DFT results

At the r²SCAN on HSE06 geometries level, a Mn_Hf center in ordered Hf0.5Zr0.5O2 in Pc (polar orthorhombic phase, Hf and Zr in alternate (001) planes, charge +1, spin 2, about C1 symmetry, nucleus: Hf with 7 O at 2.02 to 2.35 Å, 3.32 Å from the atom with the most spin) (remark: a state with opposed spins is lower; the ground state is unsure) shows a site spin magnetisation (Voronoi-cell integration) of 0.003 electrons.

At the r²SCAN on HSE06 geometries level, a Mn_Zr center in monoclinic ZrO2 (charge +1, spin 2, about C1 symmetry, nucleus: Zr with 7 O at 2.04 to 2.28 Å, 3.14 Å from the atom with the most spin) shows a site spin magnetisation (Voronoi-cell integration) of 0.001 electrons.

According to DD-PBE0 on HSE06 geometries, a Ta_Al center in corundum (Al2O3) (charge 0, spin 1, about C3 symmetry, nucleus: Al with 6 O at 1.84 to 1.98 Å, 3.57 Å from the atom with the most spin, mean of 3 alike) has a site spin magnetisation (Voronoi-cell integration) of 0.004 electrons.

According to HSE06, an Os_Hf center in m-HfO2 (charge +1, spin 3/2, about C1 symmetry, nucleus: Hf with 7 O at 2.03 to 2.33 Å, 3.37 Å from the atom with the most spin) has a site spin magnetisation (Voronoi-cell integration) of 0.006 electrons, a s contribution to the site's PAW-sphere spin magnetisation of 0.001 electrons, a local p-channel spin population (PAW-sphere projection) of 0.001 electrons and an integrated d spin density inside the atomic PAW sphere of 0.004 electrons.

According to PBEsol on HSE06 geometries, Rh on Ga's site in wurtzite GaN in P63mc (charge -1, spin 3/2, about C3v symmetry, nucleus: Ga with 4 N at 1.93 to 1.95 Å, 6.38 Å from the atom with the most spin, mean of 6 alike) has a site spin magnetisation (Voronoi-cell integration) of 0.002 electrons.

According to r²SCAN on HSE06 geometries, Ti_Si-Be_Si in 4H-SiC in P63mc (4H polytype, charge -1, spin 1/2, on the hexagonal site of Si and the quasi-cubic site of Si, about C1 symmetry, nucleus: Si with 4 C at 1.86 to 1.90 Å, 1.86 Å from the atom with the most spin, the 3rd highest in isotropic coupling's size of 3 such) has a site spin magnetisation (Voronoi-cell integration) of 0.002 electrons.

At the r²SCAN on HSE06 geometries level, an Os_C center in diamond (C) (charge +1, spin 1/2, about D2d symmetry, nucleus: C with 4 C at 1.51 to 1.56 Å, 2.59 Å from the atom with the most spin, mean of 8 alike) (remark: another electronic state than HSE06's) shows a site spin magnetisation (Voronoi-cell integration) of 0.024 electrons.

According to DD-PBE0 on HSE06 geometries, Ti on Al's site next to Zn on Al's site in wurtzite AlN in P63mc (charge -1, spin 1/2, about Cs symmetry, nucleus: Ti with 4 N at 1.90 to 2.10 Å, part of the defect and with the most spin) has a site spin magnetisation (Voronoi-cell integration) of 0.875 electrons.

At the HSE06 level, V_P-Mg_Ga in GaP (charge -3, spin 1/2, about Cs symmetry, nucleus: P with 3 Ga at 2.33 to 2.34 Å and 1 Mg at 2.59 Å, 4.28 Å from the atom with the most spin, mean of 2 alike) shows a site spin magnetisation (Voronoi-cell integration) of 0.008 electrons, a s contribution to the site's PAW-sphere spin magnetisation of 0.001 electrons and a local p-channel spin population (PAW-sphere projection) of 0.004 electrons.

At the HSE06 level, interstitial Cl in diamond cubic Si in Fd-3m (charge 0, spin 1/2, about C2 symmetry, nucleus: Si with 4 Si at 2.35 to 2.36 Å, 4.46 Å from the atom with the most spin, mean of 2 alike) (remark: the cell is far too small for this state; sensitive to the k-mesh) shows a site spin magnetisation (Voronoi-cell integration) of 0.004 electrons and a s contribution to the site's PAW-sphere spin magnetisation of 0.002 electrons.

According to DD-PBE0 on HSE06 geometries, Hf_Si-Al_Si in β-Si3N4 (charge 0, spin 1/2, about Cs symmetry, nucleus: Hf with 5 N at 1.97 to 2.78 Å, part of the defect, 2.02 Å from the atom with the most spin) has a site spin magnetisation (Voronoi-cell integration) of -0.007 electrons.

According to DD-PBE0 on HSE06 geometries, H_i-F_O in zircon-type HfSiO4 (charge +1, spin 1/2, about C1 symmetry, nucleus: Hf with 8 O at 2.11 to 2.27 Å, 4.11 Å from the atom with the most spin) (remark: this charge is never the stable one) has a site spin magnetisation (Voronoi-cell integration) of 0.005 electrons.

At the r²SCAN on HSE06 geometries level, a Fe_La center in A-type La2O3 (charge +2, spin 7/2, about Cs symmetry, nucleus: La with 8 O at 2.35 to 2.85 Å, 4.2 Å from the atom with the most spin) shows a site spin magnetisation (Voronoi-cell integration) of -0.010 electrons.

According to DD-PBE0 on HSE06 geometries, N on As's site next to Se on As's site in zinc-blende GaAs in F-43m (charge 0, spin 1/2, about Cs symmetry, nucleus: Ga with 1 N at 2.06 Å and 3 As at 2.50 to 2.52 Å, 3.36 Å from the atom with the most spin, mean of 2 alike) (remark: this charge is never the stable one; the cell is far too small for this state) has a site spin magnetisation (Voronoi-cell integration) of 0.048 electrons.

According to PBEsol on HSE06 geometries, a Pd_Sn center in rutile SnO2 (charge +1, spin 1/2, about C2v symmetry, nucleus: Sn with 6 O at 2.02 to 2.27 Å, 2.27 Å from the atom with the most spin, mean of 2 alike) has a site spin magnetisation (Voronoi-cell integration) of -0.003 electrons.

According to PBEsol on HSE06 geometries, F_O-F_O in sinoite (Si2N2O) (charge -1, spin 1/2, about Cs symmetry, nucleus: F with 2 Si at 1.91 to 1.92 Å, part of the defect, 1.91 Å from the atom with the most spin) (remark: this charge is never the stable one) has a site spin magnetisation (Voronoi-cell integration) of 0.085 electrons.

At the DD-PBE0 on HSE06 geometries level, V_Y-Zr_Y in cubic Y2O3 in Ia-3 (charge -1, spin 1/2, on the Y site with 6 O at a mean 2.28 Å and the Y site with 6 O at a mean 2.28 Å, about C1 symmetry, nucleus: Y with 6 O at 2.20 to 2.37 Å, 2.28 Å from the atom with the most spin) (remark: this charge is never the stable one) shows a site spin magnetisation (Voronoi-cell integration) of -0.009 electrons.

According to r²SCAN on HSE06 geometries, Bi on In's site in bixbyite In2O3 in Ia-3 (charge +1, spin 1/2, on the In site with 6 O at a mean 2.19 Å, about C2 symmetry, nucleus: O with 3 In at 2.17 to 2.26 Å and 1 Bi at 2.23 Å, 2.23 Å from the atom with the most spin, mean of 2 alike) has a site spin magnetisation (Voronoi-cell integration) of 0.099 electrons.

At the r²SCAN on HSE06 geometries level, F on O's site next to F on O's site in rutile TiO2 in P42/mnm (charge 0, spin 1, about C2 symmetry, nucleus: O with 3 Ti at 1.87 to 2.03 Å, 2.03 Å from the atom with the most spin, mean of 2 alike) shows a site spin magnetisation (Voronoi-cell integration) of 0.009 electrons.

At the HSE06 level, V_Ge-In_Ge in Ge (at the measured lattice, charge -2, spin 1/2, about C2h symmetry, nucleus: Ge with 3 Ge at 2.45 to 2.50 Å and 1 In at 2.86 Å, with the most spin, mean of 4 alike) (remark: probably depends on the cell's size; sensitive to the k-mesh) shows a site spin magnetisation (Voronoi-cell integration) of 0.104 electrons, a s contribution to the site's PAW-sphere spin magnetisation of 0.017 electrons and a local p-channel spin population (PAW-sphere projection) of 0.051 electrons.